Computed values

When Li3LuBr6 (R3) is calculated with DFT (PBEsol), the cell volume per atom is 24.6 Å³/atom.
When RbKNaP (P6_3mc) is calculated with SOGGA11 (remark: doubtful: it relaxed to a cell whose proportions differ from the given one's by over 8%), the cell volume per atom is 39.8 Å³/atom.
We ran r2SCAN meta-GGA on SrTa2S5O (Cm) and found that its cell volume per atom is 22.4 Å³/atom.
When TaTiN (P31m) is calculated with DFT (PBEsol), the cell volume per atom is 12.5 Å³/atom.